Simulation summary

We ran PBEsol+D3(BJ) on the (100) surface of BaGaAl (space group P4/nmm) (11.1 Å film) (remark: doubtful: it includes the strain energy of another functional's geometry) and found that its surface formation energy is 1.05 J/m2. We ran DFT (PBEsol) on cubic Co(1 1 0) (space group Fm3̄m, #225) (film 8.6 angstroms in thickness) and found that its DOS near E_F (about ±0.2 eV) is 1.127 states/eV per atom, its spin polarization around the Fermi energy is -72.30 % and its maximum local spin moment is 1.813 Bohr magnetons. We ran DFT (r2SCAN) on tetragonal Cs₂GeCl₅Br(1 0 0) (space group I4mm, #107) (film 3.7 angstroms in thickness) and found that its ionisation energy is 6.80 eV. We ran MS0 on Cd substituting for Ga in LaAuGa2Al4 (space group P4/mmm) (1 in 8) (remark: doubtful: it includes the strain energy of another functional's geometry) and found that its ΔE_sub is 0.46 eV. We ran hybrid DFT (HSE06) on monoclinic Cu₂HfS₃(0 1 0) (space group P2₁/m, #11) (film 5.5 angstroms in thickness) and found that its ionisation energy is 5.68 eV. We ran hybrid DFT (HSE06) on monoclinic KAl₂NbO₆(0 0 1) (space group C2/c, #15) (film 5.7 angstroms in thickness) and found that its ionisation energy is 7.07 eV. When monoclinic Hf₃TaS₂Te₅Se (space group Pm, #6) is calculated with r²SCAN+D3(BJ), the cell parameter a is 9.123 Å, the unit-cell edge length b is 3.763 Å, the c-axis length is 9.552 Å, the density ρ is 7.585 g/cm^3, the ⟨d_NN⟩ is 2.667 Å and the lattice angle β of the conventional cell is 91.04 deg. When orthorhombic Ti₅In (space group Amm2, #38) is calculated with TASK, the DOS near E_F (about ±0.2 eV) is 0.984 states/eV per atom. We ran DFT (r2SCAN) on tetragonal Zr₂PtNi₂ (space group P4/mbm, #127) and found that its volume per atom is 15.7 Å^3/atom. When cubic LiTaRuSi (space group F4̄3m, #216) is calculated with SevenNet-0 (machine-learned potential), the softest optical mode frequency at q = 0 (negative if unstable) is 105.0 cm-1. We ran vdW-DF3-opt2 on a tellurium-for-selenium substitution (Te_Se) in tetragonal TiNbSe (space group P4/nmm, #129) (1 out of 8) and found that its DOS near E_F (about ±0.4 eV) is 0.668 states/eV per atom. When triclinic Hf₃Ta₃NbC₇ (space group P1, #1) is calculated with DFT (r2SCAN), the cell parameter a is 3.206 Å, the unit-cell edge length b is 5.554 Å and the c-axis length is 9.616 Å. We ran DFT (r2SCAN) on a (110)-oriented slab of MgSc₃Pd₂ (~12 Å thick, outermost Mg replaced by Zn) and found that its work function Φ is 3.52 eV. When the (11-20) surface of CoPtNiAl (space group R3m) (6.7 Å film) is calculated with hybrid DFT (HSE06), the magnetic moment is 0.73 μB/atom. We ran DFT (r2SCAN) on a neutral indium vacancy (V_In) in orthorhombic MgInGaO₄ (space group Imma, #74) (28-atom supercell) and found that its mean outward relaxation of the nearest neighbours around the defect is 0.078 Å and its max. displacement of host atoms is 0.153 Å. We ran DFT (r2SCAN) on Cu3PS4 (space group I-42m) and found that its median optical transition energy is 4.352 eV. We ran DFT (r2SCAN) on tetragonal LaFeIrSi₂(1 0 0) (space group I4̄m2, #119) (film 12.2 angstroms in thickness) (remark: doubtful) and found that its DOS near E_F (about ±0.2 eV) is 0.492 states/eV per atom, its spin polarization around the Fermi energy is 1.14 % and its maximum local spin moment is 2.543 Bohr magnetons. We ran v2-sregTM on cubic ordered LaIn₀.₅Ga₀.₅(1 1 0) (space group Fm3̄m, #225) (film 10.8 angstroms in thickness) and found that its work function Φ is 2.93 eV. When a neutral barium vacancy (V_Ba) (site 2 of 2) in monoclinic Ba₂In₂O₅ (space group C2/c, #15) (36-atom supercell, elemental reference states) is calculated with DFT (LDA) (remark: doubtful: it includes the strain energy of another functional's geometry), the formation energy E_f is 9.16 eV. When a neutral selenium vacancy (V_Se) (site 4 of 7) in monoclinic Y₄ScSe₇ (space group Cm, #8) (36-atom supercell, elemental reference states) is calculated with DFT (PBEsol), the formation energy E_f is 4.05 eV. We ran hybrid DFT (HSE06) on Bi substituting for Mn in K2MnH6 (space group Fm-3m) (1 in 4) (remark: doubtful: the run may have ended in a false, metastable or unconverged electronic or spin state) and found that its net magnetic moment of the simulation cell (spin only) is 8 Bohr magnetons. We ran hybrid DFT (HSE06) on tetragonal BaZn₂AlSn(1 0 0) (space group I4mm, #107) (film 9.2 angstroms in thickness) (remark: doubtful: it includes the strain energy of another functional's geometry) and found that its surface formation energy is 0.76 J/m2. When Hf3RhCu2Al3 (space group P31m) is calculated with hybrid DFT (HSE06), the DOS near E_F (about ±0.4 eV) is 0.468 states/eV per atom. We ran DFT (r2SCAN) on trigonal YInSnBr₆(112̄0) (space group P312, #149) (film 14.8 angstroms in thickness) and found that its ionisation energy is 6.35 eV.